We ran PBEsol+U on CdHgZn2Se4 (Pm) (remark: doubtful: it includes the strain energy of another functional's geometry) and found that its E_mix (ref. CdZnSe2 and HgZnSe2, both R3m) is 0.287 meV per atom.